vdW-DF3-opt1 gives Ta3MoW4 (space group P4/mmm, #123) a ΔEf of -0.11 eV/atom.
r²SCAN+D3(BJ) predicts that lithium metagermanate (space group P212121, #19) has a ΔEf of -2.06 eV/atom.
HSE06 predicts that TiNb4CN4 (space group P3m1, #156) (remark: doubtful: it includes the strain energy of another functional's geometry) has a ΔEf of -1.11 eV/atom.
r²SCAN-L gives Au3Si (space group Pmmm, #47) (remark: doubtful: it includes the strain energy of another functional's geometry) a ΔEf of 0.23 eV/atom.
HSE06 predicts that Cs2SrCaH6 (space group Fm-3m) has a ΔEf of -0.42 eV/atom.
PET-MAD-S 1.6 (machine-learned potential) predicts that HfVCSi (space group Pmn21, #31) has a ΔEf of -0.48 eV/atom.
HSE06 gives ordered Ge1.5Sn1.5C (space group R3m, #160) a ΔEf of 0.52 eV/atom.
BLYP gives ordered Ni2Ga0.5Al0.5Sn (space group Pmmm, #47) (remark: doubtful: it includes the strain energy of another functional's geometry) a ΔEf of 0.02 eV/atom.